- NO2 adsorbate on a hydroxylated α-Al2O3(0001) surface with a bridging OH coverage of 15.3 per nm², adsorbed without dissociation, 0.73/nm²: RPBE-D3//r²SCAN+rVV10 (remark: not checked against measurements) adsorption energy (negative if bound) -0.34 eV
- H-passivated Si(100)-(2×1), each dimer atom bonded to one H, reaction Si-H* + SiH(NMe2)3 → Si-SiH(NMe2)2* + HNMe2 (ligand exchange on a hydrogen-ended surface), in-plane supercell area 1.18 nm²: ωB97M-V//r²SCAN+rVV10 (remark: not checked against measurements) activation barrier relative to the adsorbed state 1.23 eV, transition-state energy relative to the separated reactants 0.57 eV, ΔE‡_rev (adsorbed products) 0.84 eV, overall activation energy, largest rise from any state to a later one, with desorption included 1.23 eV
- clean W(110) surface, reaction ZrCl4 → ZrCl3* + Cl* at a full inhibitor layer of butanethiol (bound by BuSH → C4H9* + S* + ½ H2; 2.7 per nm²), less one molecule per cell,, in-plane cell area 1.48 nm²: r²SCAN+rVV10 (remark: not checked against measurements) ΔE_r for forming the adsorbed products from the non-interacting reactants -2.43 eV
- the gas-phase dissociative electron attachment e⁻ + CF2ClI → CF2Cl⁻ + I: PBE0-D3(BJ)//ωB97X-D3(BJ) (remark: not checked against measurements) thermochemical threshold at 0 K 0.20 eV
- the gas-phase reaction TePhCl → TeCl + Ph: ωB97M(2)//PBE0-D3(BJ) (remark: not checked against measurements; spin-orbit coupling is treated only roughly) bond-breaking enthalpy at 298 K 273.0 kJ mol⁻¹
- bare a-InGaZnO4, O atom (bonded to Ru) of intact adsorbed RuO4, adsorption density 0.86 nm⁻²: PBEsol ΔSCF on r²SCAN+rVV10 geometries (remark: its lab check passed, but had no case like this; one small patch, and a learned potential made the glass; less sure, as electrons probably drifted into a level that the hole pulls down) BE(O 1s) relative to E_vac of the surface prior to adsorption (single-line experimental calibration) 537.12 eV, ΔBE(O 1s) vs. the substrate peak 1.03 eV
- non-polar orthorhombic (Pbcn) ZrO2 with In on 6.25% of the cation sites and Ta on 6.25% of the cation sites, stress-free, one quasi-random Zr28In2Ta2O64 cell: r²SCAN+rVV10 (remark: not checked against measurements) pseudocubic lattice parameter, shortest axis 5.001 angstrom, intermediate pseudocubic lattice parameter 5.185 angstrom, longest cell edge in the pseudocubic setting 5.639 angstrom
- Si dangling bond backed by two O and one Si near the SiO2/Si(001) interface (model 2), 0.9 Å into the amorphous SiO2 from interface 1, total charge 0, reaction: Si-H + H2O → Si-OH + H2: RPBE (remark: one path at one site in one model; not checked against measurements) forward energy barrier 1.57 eV